| Formula | Space group | System | Functional | Remark | Surface energy per unit area [J m-2] |
|---|---|---|---|---|---|
| hafnium germanate (001) surface | No. 13 | 9.9 Å thick | WC | doubtful: it includes the strain energy of another functional's geometry | 1.26 |
| TiTaCoAl3 | Amm2 | (010) surface, 7.3 Å film | DFT-PBEsol | - | 2.19 |
| WRuO4 | Cmmm | (100) surface, 6.8 Å film | DFT-PBEsol | - | 1.31 |
| C2 Nb1 Ta1 (11-20) surface | No. 166 | 7.9 Å thick | WC | doubtful: it includes the strain energy of another functional's geometry | 3.62 |
| lutetium niobate (001) surface | No. 4 | 5.3 Å thick | DFT-PBE | - | 1.70 |
| sodium magnesium fluoride (100) surface | No. 62 | 8.2 Å thick | DFT-PBE | doubtful: it includes the strain energy of another functional's geometry | 0.71 |
| Al6SbAs5 | P31m | (10-10) surface, 18.3 Å film | PET-OMat-S+D3(BJ) (machine-learned potential) | - | 0.86 |
| Mg2SnSiN4 | I-4 | (100) surface, 4.7 Å film | DFT-PBEsol | - | 1.61 |